Computed values

DFT-PBE gives monoclinic InGaAl5As7 (Cm) ([010] axis strained uniaxially by -2%) a volume of 24.1 Å³/atom. PBE+U gives rhombohedral ErGd2Zn9 (R-3m) a formation energy of -0.30 eV/atom.